Simulation summary

Hf2CN [C2/m], at 3 GPa; WC; density of states within about 0.2 eV of the Fermi energy 0.226 states/eV per atom
lanthanum indium selenide La4In5Se13 [Pbam]; GGA-PBEsol; Debye temperature from elastic constants 214.2 K
lead zinc selenide PbZnSe2 [Pmmn]; rev-vdW-DF2 (remark: without LO-TO splitting); highest optical phonon frequency at Γ 221 cm⁻¹
Ga2ScB3N6 [P-62m]; HSE06+D3; electron effective mass m* 0.43 mₑ